Computed values

rev-vdW-DF2 run on SiCl(CH3)3 adsorbed on Mo(110) (remark: this method missed its lab check on binding energies) finished: G_ads (harmonic), 10 Pa, 200 °C = 0.50 eV, G_ads (harmonic), 10 Pa, 300 °C = 0.73 eV, G_ads (harmonic), 10 Pa, 400 °C = 0.96 eV
transition-state theory with Eckart tunneling on r²SCAN-D4//ωB97X-D3(BJ) run on the gas-phase silylation MoH2Cp2 + SiH4 → MoH(SiH3)Cp2 + H2 (remark: not checked against measurements) finished: log10 of the high-pressure-limit rate constant (cm³ molecule⁻¹ s⁻¹) at 100 °C = -39.5, log10 of the high-pressure-limit rate constant (cm³ molecule⁻¹ s⁻¹) at 200 °C = -34.1, log10 of the high-pressure-limit rate constant (cm³ molecule⁻¹ s⁻¹) at 300 °C = -30.5, log10 of the high-pressure-limit rate constant (cm³ molecule⁻¹ s⁻¹) at 400 °C = -28.0
optB88-vdW//r²SCAN+rVV10 run on bare Ru(0001), isopropoxodimethylaluminium adsorbed on a full inhibitor layer of acetylacetone (enol) (bound by Hacac → C5H7O2* + ½ H2; 2.5 per nm²), less one molecule per cell,, 1.57 nm² cell (remark: not checked against measurements) finished: adsorption energy for molecular (undissociated) adsorption, negative if favourable = -1.64 eV
ωB97M-V/SMD//B3LYP-D4 run on hydrolysis of the Mo–O bond in the MoO3 cluster model MoO2(OH)-OMoO2OH by H2O in aqueous solution, 3 further explicit waters, in pure water, hydrolysis (remark: this method missed its lab check; includes the metal's uptake of water; the metal may hold too few waters; forms with a further bridge, which can be much lower, were left out) finished: electronic energy ΔE of the prereaction complex referenced to the free reactants = -63.9 kJ mol⁻¹, electronic energy of the Mo–O bond-breaking TS with respect to the isolated reactants = -34.2 kJ mol⁻¹, product complex (PC) electronic energy relative to infinitely separated reactants = -41.8 kJ mol⁻¹
scalar-relativistic r²SCAN run on isolated neutral Tc–W diatomic system, lowest electronic state found finished: energy difference ΔE between the second-lowest and lowest electronic configurations found at a separation of 0.8 Å = 0.08 eV, energy difference ΔE between the second-lowest and lowest electronic configurations found at a separation of 0.9 Å = 0.31 eV, energy difference ΔE between the second-lowest and lowest electronic configurations found at a separation of 1 Å = 0.34 eV, energy difference ΔE between the second-lowest and lowest electronic configurations found at a separation of 1.1 Å = 0.19 eV, energy difference ΔE between the second-lowest and lowest electronic configurations found at a separation of 1.2 Å = 0.01 eV, energy difference ΔE between the second-lowest and lowest electronic configurations found at a separation of 1.3 Å = 0.26 eV
DFT (PBEsol) run on Si [Fd-3m], ordered alloy with Mg substituting for 1 of 16 Si atoms, neutral Si15Mg cell of symmetry F-43m finished: average lattice constant a (per host unit cell) = 5.495 Å
r²SCAN+rVV10 run on clean TiO2-terminated (001) surface of tetragonal SrTiO3, etch step *Ti + *OH + HCl(g) → *Ti-Cl + H2O(g) (HCl turning OH into H2O, with its Cl going to Ti; once the site has reacted with 1 HCl), 1.21 nm² cell (remark: not checked against measurements) finished: adsorption energy before reaction (negative if bound) = -0.92 eV, reaction energy ΔE = E(separated products) − E(separated reactants) = 0.34 eV, energy of the separated products relative to the separated reactants, at the most favourable site found = 0.07 eV, energy change from the separated reactants to the products as adsorbed, desorption not included = -1.00 eV
TASK run on Ga dangling bond (backed by three N) with added H near the interface of SiO2 on GaN(1-100), 0.6 Å into the GaN from interface 1 (remark: one site in one model; a lower structure may be missing; the passivant doesn't stay bonded at the defect; the defect moves or rebonds away from this site; the same calculation in HSE06 missed its lab check) finished: thermodynamic charge-state transition energy (+2/0) from the valence band top of GaN = 1.27 eV